Calculated properties

CsLi3Ta4O12 (Im-3) was studied in HSE06, where its energy at which optical absorption first reaches 10 per micrometre equals 4.230 eV, its reflectance at 589 nm equals 15.00 %, its n(589 nm) equals 2.264, its extinction coefficient at 589 nm equals 0.000, its n(193 nm) equals 2.336 and its extinction coefficient at 193 nm equals 1.363.
ordered PbSe0.5S1.5 (Pmc2_1) was studied in HSEsol, where its energy at which optical absorption first reaches 10 per micrometre equals 1.652 eV, its reflectance at 589 nm equals 34.88 %, its n(589 nm) equals 3.716, its extinction coefficient at 589 nm equals 0.764, its n(193 nm) equals 1.428 and its extinction coefficient at 193 nm equals 2.085.
CsK2TlCl4 (P2/m) was studied in PBEsol0, where its energy at which optical absorption first reaches 10 per micrometre equals 5.969 eV, its reflectance at 589 nm equals 6.209 %, its n(589 nm) equals 1.664, its extinction coefficient at 589 nm equals 0.000, its n(193 nm) equals 2.229 and its extinction coefficient at 193 nm equals 0.389.
Zn3GeO4 (P1) was studied in HSE06, where its energy at which optical absorption first reaches 10 per micrometre equals 3.621 eV, its reflectance at 589 nm equals 11.91 %, its n(589 nm) equals 2.054, its extinction coefficient at 589 nm equals 0.000, its n(193 nm) equals 1.936 and its extinction coefficient at 193 nm equals 0.952.
Mg2PbZnSe4 (Pm) was studied in TM, where its energy at which optical absorption first reaches 10 per micrometre equals 2.262 eV, its reflectance at 589 nm equals 28.34 %, its n(589 nm) equals 3.244, its extinction coefficient at 589 nm equals 0.313, its n(193 nm) equals 1.822 and its extinction coefficient at 193 nm equals 1.867.
CdAs2 (I4_122) ((110) biaxial strain, ε = -1%) was studied in mBEEF, where its energy at which optical absorption first reaches 10 per micrometre equals 1.835 eV, its reflectance at 589 nm equals 42.29 %, its n(589 nm) equals 4.556, its extinction coefficient at 589 nm equals 0.843, its n(193 nm) equals 1.326 and its extinction coefficient at 193 nm equals 2.248.
LiAlSe2 (Pmm2) was studied in PBEsol, where its energy at which optical absorption first reaches 10 per micrometre equals 3.874 eV, its reflectance at 589 nm equals 19.45 %, its n(589 nm) equals 2.578, its extinction coefficient at 589 nm equals 0.001, its n(193 nm) equals 2.516 and its extinction coefficient at 193 nm equals 1.782.
KAuS2O8 (P-1) was studied in r2SCAN, where its energy at which optical absorption first reaches 10 per micrometre equals 2.686 eV, its reflectance at 589 nm equals 13.97 %, its n(589 nm) equals 2.193, its extinction coefficient at 589 nm equals 0.000, its n(193 nm) equals 1.630 and its extinction coefficient at 193 nm equals 0.085.
Within r2SCAN, Ba2AgLiTe2F2 (P-4m2) is found to have an energy at which optical absorption first reaches 10 per micrometre of 3.256 eV, a reflectance at 589 nm of 18.83 %, a n(589 nm) of 2.533, an extinction coefficient at 589 nm of 0.000, a n(193 nm) of 1.336 and an extinction coefficient at 193 nm of 1.546.
Within v2-sregTM, ordered MgSnS0.5Te1.5 (P4mm) is found to have an energy at which optical absorption first reaches 10 per micrometre of 1.058 eV, a reflectance at 589 nm of 40.30 %, a n(589 nm) of 3.763, a n(193 nm) of 1.297 and an extinction coefficient at 193 nm of 2.161.
Rb2SnH5F (I4mm) (+0.75% uniaxial strain along [100]) was studied in r2SCAN, where its energy at which optical absorption first reaches 10 per micrometre equals 4.994 eV, its reflectance at 589 nm equals 7.282 %, its n(589 nm) equals 1.739, its extinction coefficient at 589 nm equals 0.000, its n(193 nm) equals 2.243 and its extinction coefficient at 193 nm equals 0.806.
Within PBEsol, Na5InF8 (R-3m) (initialized in the R-3m phase) is found to have an energy at which optical absorption first reaches 10 per micrometre of 6.605 eV, a reflectance at 589 nm of 2.518 %, a n(589 nm) of 1.377, an extinction coefficient at 589 nm of 0.000, a n(193 nm) of 1.534 and an extinction coefficient at 193 nm of 0.126.